Within r2SCAN+U, RbLiFe2O4 (space group P21) is found to have a highest magnetic moment on any atom of 3.73 μ_B, a μ_0M of 0.00 T and an energy advantage of parallel spin alignment over the best alternative arrangement of -301 meV per magnetic atom.

Sr2SbF (space group Cmcm) was studied in DFT-r2SCAN, where its heat of formation equals -2.39 eV/atom.

K7Mg3Os2Nb2O12F9 (space group P4/nmm) was studied in r2SCAN+rVV10, where its magnetic moment per atom equals 0.00 μ_B/atom.

Hf3Nb5S4 (hafnium niobium sulfide) (space group C2/m) was studied in DFT-r2SCAN, where its density equals 8.53 g cm⁻³, its energy relative to competing phases equals 50 meV atom⁻¹, its atomization energy per atom equals 6.26 eV/atom and its N(E_F) equals 0.44 per eV per atom.

Within r2SCAN+U, Cu3MgSi4O12 (space group Pmna) (remark: the magnetic order is undecided) is found to have a magnetic moment per atom of 0.00 μ_B/atom.

Within r2SCAN+U, NaV4O8 (space group I-4) is found to have an average volume per atom of 11.1 Å^3/atom.

GeNbO (space group P-42_1m) was studied in PET-OMat, harmonic, on a structure that the potential relaxed and DFT didn't, where its lowest Γ-point optical phonon frequency from a machine-learned potential (negative if imaginary) equals -81 cm^-1, its highest Γ-point phonon frequency without LO-TO splitting (machine-learning potential) equals 774 cm^-1, its lowest phonon frequency at cell-doubling wavevectors from a machine-learning potential (negative if imaginary) equals -81 cm^-1, its MLIP minimum phonon frequency ω_min (negative if imaginary, otherwise 0) equals -81 cm^-1 and its upper limit of the phonon spectrum predicted by an ML potential equals 774 cm^-1.

Within r2SCAN+rVV10, In2RuMoSe6 (indium ruthenium molybdenum selenide) (space group P1) (spin-paired calculation) is found to have a heat of formation of -0.59 eV/atom.

Within r2SCAN+rVV10, B2PS (space group P-3m1) is found to have a density of 2.76 g cm⁻³, an atomization energy per atom of 5.23 eV/atom and a N(E_F) of 0.067 per eV per atom.

KBa11Ti9V3N24 (space group Cmm2) was studied in DFT-r2SCAN, where its highest magnetic moment on any atom equals 0.53 μ_B and its μ_0M equals 0.00 T.

Within PBEsol+DMFT at 600 K with a fixed double counting, thiospinel MgTi2S4 (double counting: fixed, bands: pbesol, kelvin: 600) is found to have a smaller of the magnetic-ion shares of the valence and conduction band edge states in DMFT, taken as 0 when no gap exists or a wide band sets it of 0.00 %.

Within DFT-r2SCAN, Mn2Pd2ZnGa (space group P4/mmm) is found to have a magnetic moment per atom of 0.00 μ_B/atom.